r²SCAN gives Heusler Ni2TiAl(1 1 1) surface (top layer Ni, then Al) a work function of 4.03 eV. HSE predicts that La on Zr's site next to N on O's site in monoclinic ZrO2 (P21/c) has a metastable transition level above valence band (-1/-2) of 2.05 eV and a metastable transition level below conduction band (-1/-2) of 3.16 eV. r²SCAN predicts that a neutral vacant oxygen site (VO) in orthorhombic barium metaphosphate (P2_12_12_1, no. 19) (site 4a at 0.13 0.64 0.12, O-rich) has a formation energy of 4.03 eV. r²SCAN gives the (112) surface of SrAu2Ga2 (P4/nmm) (ending in AuGa over Sr2Au2Ga2) an outer atoms move out from slab middle (Au) of -0.46 Å and an outer atoms move out from slab middle (Ga) of -0.01 Å.